{"compound": "C10H12N2O2", "space_group": "P-1", "method": "r2SCAN+rVV10", "N 2p orbital occupancy per atom": 3.5, "barycentre of the filled part of the N 2p band referenced to the valence band edge E_v [eV]": -5.42}